compound	case	theory	remark	⁶⁹Ga quadrupolar coupling constant CQ [MHz]	spin-up minus spin-down electron count in the atom's Voronoi cell [electrons]
wurtzite GaN	mercury on the gallium site, charge +1, spin 1, about Cs symmetry, nucleus: Ga with 4 N at 1.93 to 1.95 Å, 3.91 Å from the atom with the most spin, mean of 2 alike	DD-PBE0 on HSE06 geometries	-	-7.72	0.002
monoclinic Ga2O3	magnesium-germanium pair (Mg_Ga–Ge_Ga), charge +1, spin 1/2, on the Ga site with 4 O at a mean 1.84 Å and the Ga site with 6 O at a mean 2.00 Å, about C1 symmetry, nucleus: Ga with 4 O at 1.82 to 1.90 Å, 1.9 Å from the atom with the most spin, the higher in isotropic coupling's size of 2 such	DD-PBE0 on HSE06 geometries	-	29.4	-0.005
wurtzite AlN	germanium-gallium pair (Ge_Al–Ga_Al), charge 0, spin 1/2, about Cs symmetry, nucleus: Ga with 4 N at 1.93 to 1.98 Å, part of the defect, 3.21 Å from the atom with the most spin	PBEsol on HSE06 geometries	this charge is never the stable one	9.66	0.002